First-principles data

* tetragonal N5 V4(130) (No. 87): r2SCAN surface energy 1.08 J/m²
* cubic Co1 Ni1 O8 Rh4(111) (No. 216): r2SCAN (remark: may be polar) surface energy 1.46 J/m²